First-principles data

formula, symmetry, system, functional, remark, result
IrCu2Ni, "P3m1, trigonal", -, MACE-MPA-0 (machine-learned potential), -, G_Hill 72.33 GPa; Hill Young's modulus E_H 193.1 GPa; elastic modulus C11 329.0 GPa; elastic modulus C12 180.4 GPa; elastic modulus C13 113.4 GPa; elastic modulus C33 293.9 GPa
La3InC, "Pm-3m, cubic", -, PET-MAD-S 1.6 (machine-learned potential), -, G_Hill 37.83 GPa; Hill Young's modulus E_H 96.17 GPa; elastic modulus C11 126.3 GPa; elastic modulus C12 41.81 GPa; elastic modulus C44 35.16 GPa; Poisson's ratio (Voigt–Reuss–Hill average) 0.271
ordered Sn0.25Ge0.125Si0.625, "Pm, monoclinic", -, DFT-LDA, -, G_Hill 40.53 GPa; Hill Young's modulus E_H 102.6 GPa; Poisson's ratio (Voigt–Reuss–Hill average) 0.266; calculated Vickers hardness (empirical relation) 6.120 GPa; polycrystalline longitudinal elastic wave velocity v_l 5.618 km/s; transverse acoustic velocity v_T in polycrystalline form 3.171 km/s
ordered In0.5Sc0.5N, "P4/mmm, tetragonal", -, MACE-MPA-0 (machine-learned potential), -, G_Hill 115.4 GPa; Hill Young's modulus E_H 285.4 GPa; elastic modulus C11 362.9 GPa; elastic modulus C12 75.89 GPa; elastic modulus C13 110.8 GPa; elastic modulus C33 307.0 GPa
Cd5HgTe6, P3m1, -, MACE-MPA-0 (machine-learned potential), -, G_Hill 11.90 GPa; Hill Young's modulus E_H 31.89 GPa; elastic modulus C11 50.82 GPa; elastic modulus C12 28.93 GPa; elastic modulus C13 20.17 GPa; elastic modulus C33 58.50 GPa
In3GaSe2S2, "P3m1, trigonal", -, MACE-MPA-0+D3(BJ) (machine-learned potential), -, G_Hill 17.66 GPa; Hill Young's modulus E_H 44.57 GPa; elastic modulus C11 76.06 GPa; elastic modulus C12 30.81 GPa; elastic modulus C13 9.86 GPa; elastic modulus C33 44.81 GPa
ordered Mg0.2Cd0.8O, "R-3m, rhombohedral", -, MACE-MPA-0 (machine-learned potential), -, G_Hill 48.69 GPa; Hill Young's modulus E_H 129.4 GPa; elastic modulus C11 188.4 GPa; elastic modulus C12 92.94 GPa; elastic modulus C13 91.53 GPa; elastic modulus C33 210.7 GPa
chalcopyrite magnesium silicon arsenide, -, -, PW91, -, G_Hill 28.41 GPa; Hill Young's modulus E_H 73.45 GPa; elastic modulus C11 94.49 GPa; elastic modulus C12 42.61 GPa; elastic modulus C13 48.24 GPa
MoCoSi4, "R-3m, rhombohedral", -, MACE-MPA-0 (machine-learned potential), -, G_Hill 75.45 GPa; Hill Young's modulus E_H 192.7 GPa; elastic modulus C11 213.8 GPa; elastic modulus C12 119.8 GPa; elastic modulus C13 87.63 GPa; elastic modulus C33 280.9 GPa
RuPtGeSi, "P21, monoclinic", -, PET-OMat-S (machine-learned potential), -, G_Hill 59.96 GPa; Hill Young's modulus E_H 162.8 GPa
Cd3HgZn2Te6, "Cm, monoclinic", -, Stillinger-Weber (force field), -, G_Hill 19.35 GPa; Hill Young's modulus E_H 50.96 GPa; Poisson's ratio (Voigt–Reuss–Hill average) 0.316; polycrystalline longitudinal elastic wave velocity v_l 3.406 km/s; transverse acoustic velocity v_T in polycrystalline form 1.765 km/s; θ_D from the mean sound velocity 185.4 K
zinc-blende Si0.5Ge0.5, "F-43m, cubic", -, MACE-MPA-0 (machine-learned potential), -, G_Hill 42.90 GPa; Hill Young's modulus E_H 108.1 GPa; total-energy difference E − E_P-3m1 5.07 meV per atom; Poisson's ratio (Voigt–Reuss–Hill average) 0.260; calculated Vickers hardness (empirical relation) 6.478 GPa; polycrystalline longitudinal elastic wave velocity v_l 5.862 km/s
K3SbO3, "I-43m, cubic", -, SevenNet-l3i5 (machine-learned potential), -, G_Hill 12.44 GPa; Hill Young's modulus E_H 31.55 GPa; elastic modulus C11 40.17 GPa; elastic modulus C12 13.96 GPa; elastic modulus C44 12.01 GPa; Poisson's ratio (Voigt–Reuss–Hill average) 0.268
Ba3Fe2O5Se, "P4/mmm, tetragonal", -, MACE-MPA-0 (machine-learned potential), -, G_Hill 35.25 GPa; Hill Young's modulus E_H 92.67 GPa; elastic modulus C11 140.5 GPa; elastic modulus C12 86.91 GPa; elastic modulus C13 46.04 GPa; elastic modulus C33 122.0 GPa
CdHgSe2, P3m1, -, DFT (PBEsol), doubtful, G_Hill 13.48 GPa; Hill Young's modulus E_H 37.20 GPa; elastic modulus C11 70.57 GPa; elastic modulus C12 46.42 GPa; elastic modulus C13 37.02 GPa; elastic modulus C33 81.57 GPa
TaNi, "Pm-3m, cubic", on the lattice of TaRu, r2SCAN meta-GGA, doubtful, G_Hill 26.90 GPa; Hill Young's modulus E_H 76.00 GPa; elastic modulus C11 171.2 GPa; elastic modulus C12 131.9 GPa; elastic modulus C44 33.19 GPa; Poisson's ratio (Voigt–Reuss–Hill average) 0.413